{"compound": "adsorbate-free Rh(111)", "system": "surface Rh atom (bonded to 9 Rh, and to Mg of the adsorbate; level with the adsorbate-free surface's top heavy atom; one of 2 alike) beside intact adsorbed MgCp2, θ = 1.01 nm⁻²", "method": "PBEsol ΔSCF on r2SCAN+rVV10 geometries", "remark": "its lab check passed, but had no case like this; partly dissociated, with a bond stretched by over 18%; at best metastable, as a reacted form is lower", "core-level Rh 3d5/2 binding energy (from the Fermi level, calibrated to one measured line) [eV]": 306.72, "core-level Rh 3d5/2 binding-energy shift (relative to the substrate's own line) [eV]": -0.50}
{"compound": "F-terminated β-Ga2O3(010) (11.6 F/nm²)", "system": "reaction Ga* + F* + SiI4(g) → GaI* + SiFI3(g) at a top Ga atom (originally bonded to 3 F and 2 O), 1.37 nm² surface cell", "method": "RPBE//r2SCAN+rVV10", "remark": "not checked against measurements; the surface is metastable, as it has a lower form", "reaction energy of the ligand's uptake [eV]": -0.97}
{"compound": "wurtzite-structure Al0.83Sc0.17N with 8.33% of its cation sites occupied by Y", "system": "fully relaxed, single Al36Sc8Y4N48 SQS, single domain", "method": "DFT-PBEsol", "remark": "not checked against measurements", "elastic constant C11 [GPa]": 293, "elastic constant C12 [GPa]": 146, "elastic constant C13 [GPa]": 125, "elastic constant C33 [GPa]": 226, "elastic constant C44 [GPa]": 92}
{"compound": "clean rutile TiO2(110) surface", "system": "etch step Br2(g) → Br (on 1 O) + Br (on 1 Ti) (Br2 breaking its Br-Br bond), 1.15 nm² surface cell", "method": "RPBE//r2SCAN+rVV10", "remark": "not checked against measurements; sensitive to the slab's thickness", "adsorption energy before reaction (negative if bound) [eV]": 0.26, "reaction energy (from the separated reactants to the product) [eV]": 0.64}
{"compound": "reaction O2* → 2 O* on Si-terminated Mo3Si(110)", "method": "r2SCAN+rVV10//rev-vdW-DF2", "remark": "not checked against measurements", "reaction energy (each species adsorbed separately) [eV]": -3.83}
{"compound": "TiSi(210) surface reaction SiH3Cl* → SiH3* + Cl* (Si-terminated slab, cell edges b < c < a)", "method": "rev-vdW-DF2", "Si-Cl distance in the transition state (breaking bond) [Å]": 2.67, "magnitude of the transition state's imaginary frequency (rigid slab) [cm-1]": 119, "net Bader charge on the adsorbate in the transition state [e]": -0.83, "zero-point correction to the forward barrier [eV]": -0.02}
{"compound": "amorphous SiO2 surface bearing 4.1 OH groups per nm²", "system": "reaction Ru(C6H6)(chd) → Ru(C6H6)* + chd (Ru(C6H6)(chd) = (benzene)(1,3-cyclohexadiene)ruthenium) at a full inhibitor layer of acetic acid (bound by AcOH + OH* → C2H3O2* + H2O; 3.4 per nm²), less one molecule per cell,, 1.45 nm² supercell", "method": "r2SCAN+rVV10", "remark": "not checked against measurements; one patch of a glass that a learned potential made; the slab has a lower form", "reaction energy (from the separated reactants to the separated products) [eV]": 1.53}
{"compound": "an O vacancy holding one H in amorphous InGaZnO4 of low density (5.24 g/cm³)", "system": "mean over sites", "method": "HISS", "remark": "a learned potential made the glass; not checked against measurements; some of its traps are shallow in r2SCAN, and may ionise in a larger cell", "transition level below conduction band (+1/-1) [eV]": -0.17, "transition level below conduction band (+1/-1, after any downhill hop at each charge) [eV]": -0.29}
{"compound": "Rh2Si", "space_group": "Pnma, orthorhombic", "method": "rev-vdW-DF2", "highest phonon frequency, without LO-TO splitting [cm-1]": 366, "zero-point energy [eV/atom]": 0.038, "vibrational entropy at 298 K per mole of formula units [J/(mol K)]": 86.6}
{"compound": "a-InZnO (In:Zn = 1:1)", "system": "In atom (neighbours O at 2.16, 2.22, 2.22, 2.25, 2.26 and 2.28 Å; nearest metal Zn at 2.89 Å; 4.84 Å from the defect) at an O vacancy (charge +1; the missing O was bonded to 1 In and 2 Zn; nearest metals Zn at 1.7 Å, Zn at 2.0 Å, In at 2.4 Å, In at 3.4 Å and Zn at 3.6 Å)", "method": "LAK on r2SCAN geometries", "remark": "not checked against measurements; a learned potential made the glass; the structure isn't a minimum in HSE06; it may ionize in a larger cell; the isotropic part lacks core polarization; this form is never the stable one in HSE06", "isotropic ¹¹⁵In hyperfine coupling [MHz]": 97.0, "principal ¹¹⁵In hyperfine value (smallest in size) [MHz]": 96.0, "principal ¹¹⁵In hyperfine value (middle in size) [MHz]": 96.0, "principal ¹¹⁵In hyperfine value (largest in size) [MHz]": 99.0}
{"compound": "amorphous HfO2 surface bearing 6.7 OH groups per nm²", "system": "reaction O-H* + HfCp(NMe2)3 → O-Hf(C5H5)(NMe2)2* + HNMe2 (HfCp(NMe2)3 = (cyclopentadienyl)tris(dimethylamido)hafnium) at a full inhibitor layer of pivalic acid (bound by tBuCOOH + OH* → C5H9O2* + H2O; 3.3 per nm²), less one molecule per cell,, 1.19 nm² supercell, gas pressure 10 Pa", "method": "transition-state theory on ωB97M-V//r2SCAN+rVV10", "remark": "not checked against measurements; one patch of a glass that a learned potential made; with estimated vibrations", "log10 of the rate constant of the reaction from the adsorbed state in s⁻¹ (250 °C)": -12.3}
{"compound": "δ-Pd2Al3", "system": "r2SCAN-optimized geometry", "method": "DFT-HSE06", "ballistic conductance per area (across the (0001) plane) [×10¹⁵ S/m²]": 0.442, "ballistic conductance per area (across the (10-10) plane) [×10¹⁵ S/m²]": 0.559, "ballistic conductance per area (across the (11-20) plane) [×10¹⁵ S/m²]": 0.549, "ballistic conductance per area (across the (10-11) plane) [×10¹⁵ S/m²]": 0.532}
{"compound": "OH-terminated α-Al2O3(0001) with 15.3 bridging OH nm⁻²", "system": "band of the Si-Cl stretch of Cl bonded to Si (mixed with the motion of the slab's own bonds; one mode per cell) at the reacting site after the step O-H* + SiH2Cl2 → O-SiH2Cl* + HCl, cell area 1.4 nm²", "method": "DFT-PBEsol", "remark": "not checked against measurements; the product may have lower forms; less sure, as it couples to atoms that were held; rough, from few k-points", "infrared intensity (per cell, summed over both in-plane directions) [km/mol]": 220}
{"compound": "HCl adsorbate on Ni(111)", "method": "rev-vdW-DF2", "shortest bond from adsorbate Cl to surface Ni [Å]": 2.56, "Cl-H bond length within the adsorbate [Å]": 1.31}
{"compound": "Si(111), with one H on each top Si atom", "system": "etch step (*Si)SiF3 + H2O2(g) → *Si(OH) + SiF3(OH)(g) (H2O2 breaking the last Si-Si back bond; once the site has reacted with 2 HF), 1.15 nm² cell", "method": "r2SCAN+rVV10", "remark": "this method missed its lab check on barriers; a lower path may exist", "activation barrier (from the adsorbed state) [eV]": 0.71, "transition-state energy (relative to the separated reactants) [eV]": 0.41, "reverse barrier (from the adsorbed products) [eV]": 6.07, "overall barrier (largest rise from any state to a later one, desorption included) [eV]": 0.71}
{"compound": "gas-phase reaction CaF2 → CaF + F", "method": "ωB97M-V//PBE0-D3(BJ)", "remark": "not checked against measurements", "bond dissociation enthalpy at 298 K [kJ/mol]": 589.5, "Gibbs energy of reaction at 298 K and 1 bar [kJ/mol]": 556, "Gibbs energy of reaction at 500 K and 1 bar [kJ/mol]": 532, "Gibbs energy of reaction at 700 K and 1 bar [kJ/mol]": 507}
{"compound": "adsorbate-free Al(111)", "system": "surface Al atom (bonded to 6 Al, and to N of the adsorbate; 0.6 Å above the adsorbate-free surface's top heavy atom) beside the adsorbed product of the step Hf(NMe2)4 → Hf(NMe2)3* + NMe2*, θ = 0.91 nm⁻²", "method": "RPBE ΔSCF on r2SCAN+rVV10 geometries", "remark": "its lab check passed, but had no case like this; the product may have lower forms", "core-level Al 2p3/2 binding energy (from the Fermi level, calibrated to one measured line) [eV]": 72.81, "core-level Al 2p3/2 binding-energy shift (relative to the substrate's own line) [eV]": 0.16}
{"compound": "reaction dmap* + H2O* → Hdmap* + OH* on Cu(111)", "system": "Hdmap: 1-dimethylamino-2-propanol, dmap: 1-dimethylamino-2-propoxide", "method": "r2SCAN+rVV10//rev-vdW-DF2", "remark": "the same calculation in rev-vdW-DF2 missed its lab check; the top lies below the separated reactants or products", "activation barrier from the separately adsorbed reactants [eV]": 0.34}
{"compound": "hydroxylated (-111) face of monoclinic-phase ZrO2 with bridge-bonded OH at an areal density of 4.5 nm⁻²", "system": "band of the antisymmetric Si-C stretch of CH3 bonded to Si (mixed with the rock of CH3 bonded to Si; one mode per cell) at the reacting site after the step O-H* + SiMe3(NMe2) → O-SiMe3* + HNMe2, cell area 1.3 nm²", "method": "DFT-PBEsol", "remark": "the product may have lower forms", "mean length of the stretching bonds [Å]": 1.874}
{"compound": "polar Pca2₁ phase of ZrO2 with 6.25 cat.% Ce", "system": "(001) epitaxial film, biaxial strain of -2%, alloy modelled by one Zr30Ce2O64 SQS, spatially uniform switching via a tetragonal structure", "method": "r2SCAN+rVV10", "remark": "this method missed its lab check; real films switch at far lower fields", "intrinsic coercive field from the path's steepest slope (forward) [MV/cm]": 9.4, "intrinsic coercive field from the path's steepest slope (backward) [MV/cm]": 8.9}
{"compound": "polar Pca2₁ phase of Hf0.5Zr0.5O2 with 12.5 cat.% Sc and 12.5 cat.% Ta", "system": "fully relaxed, one Hf12Zr12Sc4Ta4O64 SQS, uniform switching through the tetragonal P4_2/nmc structure", "method": "r2SCAN+rVV10", "remark": "not checked against measurements", "switching barrier [meV per formula unit]": 69.0, "energy of the reversed state relative to the start, with the dopants left in place [meV per formula unit]": -1.3, "spontaneous polarization (half the charge switched along c) [μC/cm²]": 54.3}
{"compound": "CCCC* → CCC* + C* on Al-terminated Al3Ti(110)", "method": "RPBE//rev-vdW-DF2", "remark": "the surface itself rearranges", "activation barrier from the adsorbed reactant [eV]": 0.59}
{"compound": "gaseous SiBr2", "system": "name: dibromosilylene", "method": "ωB97M-V//ωB97X-D3(BJ)", "Br 4p share of the orbital emptied by vertical ionization [%]": 47, "Si 3s share of the orbital emptied by vertical ionization [%]": 28, "Si 3p share of the orbital emptied by vertical ionization [%]": 22, "root-mean-square radius of the orbital emptied by vertical ionization [Å]": 2.0}
{"compound": "wurtzite gallium mononitride", "system": "gallium vacancy, spin state with total moment 3 μB for defect charge 0 and 2 μB for defect charge -1", "method": "HISS", "remark": "the spin is unsure; such values missed their lab check", "vertical emission energy if radiative (electron capture at charge 0) [eV]": 1.50, "vertical photoionization energy (electron release from charge -1) [eV]": 2.90, "vertical emission energy if radiative (hole capture at charge -1) [eV]": 1.16, "vertical photoionization energy (hole release from charge 0) [eV]": 2.55}
{"compound": "a-InGaO (In:Ga = 3:1)", "system": "In atom (with a share of the trapped electrons; neighbours O at 2.12, 2.13, 2.27, 2.48 and 2.52 Å; nearest metal In at 2.98 Å; 3.8 Å from the defect) at interstitial H (charge -1; as a hydroxyl; nearest metals In at 2.6 Å, In at 2.8 Å, In at 2.8 Å, In at 2.9 Å and Ga at 3.0 Å)", "method": "LAK ΔSCF on r2SCAN geometries", "remark": "not checked against measurements; a learned potential made the glass; the structure isn't a minimum in HSE06; it may ionize in a larger cell; metals trap two of the electrons, and in HSE06 such forms are almost never as stable as charge +1; includes a lasting rearrangement of the glass; without the cell's charged background, about 0.2 eV higher per unit of positive charge", "core-level In 3d binding-energy shift (relative to its element's mean in the defect-free film) [eV]": -0.26}
{"compound": "*Al(N(CH3)2)2 + *CuI → *Al(N(CH3)2)2I + *Cu over θ-CuAl2(001) (Al-terminated)", "method": "r2SCAN+rVV10//rev-vdW-DF2", "remark": "the same calculation in rev-vdW-DF2 missed its lab check", "activation barrier from the separately adsorbed reactants [eV]": 0.52}
{"compound": "c-diindium trioxide", "system": "erbium substituting for indium, C2 site of the In sublattice, no net charge, 1x10^20 defects per cm^3", "method": "r2SCAN + T-matrix and Boltzmann transport", "remark": "this method missed its lab check", "reduction of the lattice thermal conductivity at 300 K [%]": 4.4, "added thermal resistivity at 300 K [m K/kW]": 3.5}
{"compound": "one Cd atom on free-standing graphene with a six-atom hole (one ring) whose 6 rim atoms are replaced by O", "method": "HSE06+rVV10 on r2SCAN+rVV10 geometries", "remark": "the same calculation in r2SCAN+rVV10 missed its lab check", "binding energy (at its deepest site, against the free atom, positive if bound) [eV]": 0.20, "energy relative to the free atom (at the transition state for passing through) [eV]": 0.50, "energy relative to an adatom on the pristine sheet (at its deepest site) [eV]": -0.02, "energy relative to an adatom on the pristine sheet (at the transition state for passing through) [eV]": 0.68}
{"compound": "the reactant complex of the gas-phase protolysis TiI4 + (CH3)3CNH2 → Ti((CH3)3CNH)I3 + HI", "system": "singlet", "method": "ωB97X-D3(BJ)", "H-I distance (bond that the reaction forms) [Å]": 2.84, "H-I Mayer bond order (bond that the reaction forms)": 0.00}
{"compound": "gaseous Ru(acac)(CO)", "system": "name: (acetylacetonato)(carbonyl)ruthenium", "method": "ωB97M-V without VV10//ωB97X-D3(BJ)", "dipole moment [D]": 3.55}
{"compound": "gas-phase dissociative electron attachment e⁻ + ZrCl3(OSiMe3) → ZrCl2(OSiMe3)⁻ + Cl", "method": "ωB97M-V//ωB97X-D3(BJ)", "remark": "not checked against measurements", "thermochemical threshold energy at 0 K [eV]": 3.93}
{"compound": "N on O's site in amorphous In-Ga-Zn oxide (In:Ga:Zn = 2:1:1)", "system": "at an O site originally bonded to Zn at 1.91 Å, Zn at 1.95 Å, In at 2.18 Å, In at 2.28 Å", "method": "DFT-r2SCAN", "remark": "a learned potential made the glass; not checked against measurements, and a related check on crystals missed; a single hole may be bound too weakly; one site in one model", "transition level below conduction band (+1/0) [eV]": 0.97, "transition level below conduction band (0/-1) [eV]": 0.44, "transition level above valence band (+1/0) [eV]": 0.41, "transition level above valence band (0/-1) [eV]": 0.94}